compound	space group	system	functional	result
CrIr4	-	film with its surfaces parallel to the (110) planes, ~8 Å slab cut parallel to {210} of the cubic parent structure, with Co occupying the outermost Ir sites	DFT-r2SCAN	density of states within about 0.2 eV of the Fermi level 0.953 states/eV per atom; spin polarisation near the Fermi level 14.58 %; largest spin moment on one atom 2.617 μB
Ta2Nb2C3	R-3m	-	optB88-vdW	density of states within about 0.2 eV of the Fermi level 0.360 states/eV per atom
CaCuPtGe2	I-4m2	(100) surface, 4.2 Å film	HSE12+SOC	density of states within about 0.2 eV of the Fermi level 0.304 states/eV per atom
(11-20) Zr4GeC2S surface	P-6m2	8.4 Å thin film	WC	density of states within about 0.2 eV of the Fermi level 0.498 states/eV per atom
(10-10) Sc6AgTe2 surface	P-62m	20.2 Å thin film	r2SCAN+rVV10	density of states within about 0.2 eV of the Fermi level 1.104 states/eV per atom
Co2PtNi4	Imm2	-	DFT-r2SCAN	density of states within about 0.2 eV of the Fermi level 0.939 states/eV per atom; spin polarisation near the Fermi level -66.65 %; shear modulus (Hill average) 87.18 GPa; Young's modulus (Hill average) 231.1 GPa; largest spin moment on one atom 2.081 μB; Poisson's ratio (Hill average) 0.325
CuAlGe	F-43m	(110) surface, 6.1 Å film	DFT (LDA)	density of states within about 0.2 eV of the Fermi level 0.461 states/eV per atom
(10-10) Ti6CoS2 surface	P-62m	5.8 Å thin film	vdW-DF-cx	density of states within about 0.2 eV of the Fermi level 1.267 states/eV per atom